DFT results

Crystal; Space group; Case; Theory; Remark; Result
wolframite-type indium niobate(010) slab; -; 17.4 Å film; MACE-MPA-0 (machine-learned potential); -; surface energy 0.7 J/m2
CsInBiH; P3m1; -; AM05; -; energy of formation -0.3 eV/atom
tetragonal MgTaRh2; P4/mmm, #123; -; PBEsol; -; "density of states within about 0.2 eV of the Fermi level 0.761 states/eV per atom; mean Fermi velocity 3.844 10⁵ m/s; shear modulus (Hill average) 57.31 GPa; Young's modulus (Hill average) 150.8 GPa; elastic constant C11 193.5 GPa; elastic constant C12 98.36 GPa"
LuScMn4C4; F222; -; SG4; -; density of states within about 0.4 eV of the Fermi level 0.720 states/eV per atom
orthorhombic Ba2MgP2; Ibam, #72; neutral Mg vacancy (V_Mg), 30-atom cell, from the pure elements; PBEsol; -; defect formation energy 2.7 eV
monoclinic Hg3Mg6Se4S2Te3; Cm, #8; -; r2SCAN; -; energy of formation -1.0 eV/atom
tetragonal MgLa2Sn9; P4/mmm, #123; Ga on the Sn site (Ga_Sn) (site 3 of 4), 1 in 18; r2SCAN; -; substitution energy 0.2 eV
tetragonal NbVRu2; P4/mmm, #123; -; HISS; -; "density of states within about 0.2 eV of the Fermi level 0.597 states/eV per atom; mean Fermi velocity 5.081 10⁵ m/s"
cubic Nb6PtAl; Pm-3, #200; -; vdW-DF; -; density of states within about 0.4 eV of the Fermi level 1.179 states/eV per atom
tetragonal KAgSe(100) slab; P4/nmm, #129; 17.8 Å film; PBEsol+D3(BJ); -; ionization energy 3.4 eV
tetragonal MnGaGe(100) slab; I4/mmm, #139; 7.8 Å film; MACE-MPA-0 (machine-learned potential); -; surface energy 1.1 J/m2
rhombohedral Pb2TaRuO6; R-3, #148; -; PBEsol; without LO-TO splitting; top optical phonon 787 cm-1